Calculated properties

Task: estimate the HSE result for Na3Mn2Br8 [C2/m].
Answer: computed gap of one spin 4.45 eV

Task: estimate the HSE result for monoclinic Cr3SSe3 [#8].
Answer: computed gap of one spin 2.27 eV